Compound	Symmetry	Method	Remark	Result
Ga2Ge	C2/m, no. 12	DFT-PBEsol	doubtful: the cells may differ in a second way, such as a distortion that only some of them made, so their differences needn't come from the stated change	D_calc 6.502 g cm⁻³; average nearest-neighbour interatomic distance 2.771 Å; lattice parameter along the a axis 5.262 Å; unit-cell parameter b 2.794 Å; c 7.481 Å; interaxial angle β in the conventional cell 99.96 °
Mo2IrNi	P4/mmm, no. 123	DFT (r2SCAN)	-	(ρλ)_ab 7.925 10⁻¹⁶ Ω m²; c-axis resistivity scaling figure of merit (ρ_0λ) 12.16 10⁻¹⁶ Ω m²
Ta2HfC3	Immm, no. 71	rev-vdW-DF2	-	theoretical band gap E_g 0.00 eV
InPdCu2Sn8	I4/mmm	optB86b-vdW	-	mean density of states in a window of roughly ±0.4 eV centred on E_F 0.467 states/eV per atom
LaRh2Zn3	P6/mmm, no. 191	SOGGA	-	mean density of states in a window of roughly ±0.2 eV centred on E_F 0.510 states/eV per atom
InGa3Al2Sb6	Cm, no. 8	r2SCAN+SOC	-	mean atomic volume 30.1 Å^3/atom
Pt2CuLi	Pmmm	HISS+SOC	-	theoretical band gap E_g 0.00 eV
LaPt2Al	R-3m	DFT-PBEsol	-	second-order elastic constant C13 84.36 GPa; second-order elastic constant C33 134.1 GPa; second-order elastic constant C44 30.64 GPa; directionally averaged bare plasma frequency 5.074 eV; in-plane Drude plasma frequency 5.485 eV; c-axis unscreened plasma energy 4.133 eV
Pd6Ag2B	Fm-3m, no. 225	PET-MAD-S 1.6 (machine-learned potential)	-	E_f -0.21 eV per atom
SrMgAl4	P6/mmm, no. 191	DFT (r2SCAN)	-	D_calc 2.711 g cm⁻³; average nearest-neighbour interatomic distance 2.857 Å; lattice parameter along the a axis 4.611 Å; c 7.313 Å; average distance from the Al site to its 10 nearest neighbors 3.034 Å
AgCuCdGeS4	I-4, no. 82	DFT (r2SCAN)	-	electron band mass 0.14 mₑ
PbTaO3	Pm-3m, no. 221	PET-MAD-S 1.6 (machine-learned potential)	without LO-TO splitting	ω_max(Γ) 529 1/cm